## TiSi2 [Cmcm], randomly placed interstitial O atoms, 6.1 per 100 lattice sites, begun on the site that a later DFT search found, atoms at rest, averaged over directions
PBEsol + Kubo-Greenwood results
remark: not checked against measurements
residual resistivity: 127 μΩ cm
residual resistivity per defect concentration: 21 μΩ cm per % of sites

## Al [Fm-3m], randomly placed Ta atoms on Al sites, 5.8 per 100 lattice sites, atoms at rest, averaged over directions
r2SCAN + Kubo-Greenwood on PBEsol geometries results
residual resistivity: 40.6 μΩ cm
residual resistivity per defect concentration: 7.0 μΩ cm per % of sites